First-principles data

Crystal & Functional & Rh z-coordinate relative to the top atoms of the clean slab (positive towards vacuum) [Å] & Shift of Rh from its lattice site [Å] & Shortest d(Rh–Si) [Å] & Shortest d(Rh–Mo) [Å] & Bader charge on Rh [e] & Largest host-lattice atomic displacement u_max [Å] \\
\hline
Rh in place of one Si atom 0.6 Å below the Si-terminated hexagonal MoSi2(10-11) surface & rev-vdW-DF2 & -0.36 & 0.25 & 2.39 & 2.77 & -0.57 & 0.18 \\